{"compound": "amorphous CaMgSi2O6", "system": "reaction Mg-O + H2O → Mg-OH + H-O of one molecule with one Mg-O bond, at one 1.91 Å bond picked as typical, with the attacked Mg bonded to 4 O, and the leaving O to 1 Si, 1 Mg and 1 Ca at angles of 98° and 142° to the bond, in the product", "method": "r²SCAN+rVV10", "remark": "a learned potential made the glass; other bonds change too; the attacked bond doesn't fully break", "atoms-in-molecules (AIM) charge on the Mg undergoing attack [e]": 1.68, "q_Bader(leaving O) [e]": -1.53, "atoms-in-molecules (AIM) net charge of the molecule's oxygen [e]": -1.43, "Bader charge of the transferred hydrogen [e]": 0.68}